## TiNbSi₄ (titanium niobium silicide) (P2₁/m)
PET-MAD-S 1.6 (machine-learned potential) results
lowest ω_opt(Γ) (< 0 if imaginary): 148.5 cm-1

## Sn₃GeSi₂N₈ (Pm), (001) plane strained biaxially by -0.75%
PET-OMAD-S (machine-learned potential) results
elastic strain energy: 1.103 meV atom⁻¹
mean in-plane stress σ_∥ (positive = tensile): -1.776 GPa